{"compound": "GaAlO3", "space_group": "R32", "system": "electrons", "method": "HSE06 with spin–orbit coupling", "Seebeck coefficient at 600 K (doping 1e+18 per cm³) [μV/K]": -443, "Seebeck coefficient at 600 K (doping 1e+19 per cm³) [μV/K]": -250, "Seebeck coefficient at 600 K (doping 1e+20 per cm³) [μV/K]": -91}
{"compound": "tetragonal NaBH4", "space_group": "P4_2/nmc", "system": "electrons in the conduction band", "method": "r2SCAN with spin–orbit coupling", "Seebeck coefficient at 600 K (doping 1e+18 per cm³) [μV/K]": -619, "Seebeck coefficient at 600 K (doping 1e+19 per cm³) [μV/K]": -422, "Seebeck coefficient at 600 K (doping 1e+20 per cm³) [μV/K]": -241, "Seebeck coefficient at 600 K (doping 1e+21 per cm³) [μV/K]": -108}
{"compound": "IrPTe", "space_group": "P2_13", "system": "electrons in the conduction band", "method": "HSE06 with spin–orbit coupling", "Seebeck coefficient at 600 K (doping 1e+18 per cm³) [μV/K]": -531, "Seebeck coefficient at 600 K (doping 1e+19 per cm³) [μV/K]": -335, "Seebeck coefficient at 600 K (doping 1e+20 per cm³) [μV/K]": -155, "Seebeck coefficient at 600 K (doping 1e+21 per cm³) [μV/K]": -59}
{"compound": "Ba2CaIn2O6", "space_group": "I4/mmm", "system": "holes", "method": "r2SCAN with spin–orbit coupling", "Seebeck coefficient at 600 K (doping 1e+18 per cm³) [μV/K]": 633, "Seebeck coefficient at 600 K (doping 1e+19 per cm³) [μV/K]": 435, "Seebeck coefficient at 600 K (doping 1e+20 per cm³) [μV/K]": 243, "Seebeck coefficient at 600 K (doping 1e+21 per cm³) [μV/K]": 95}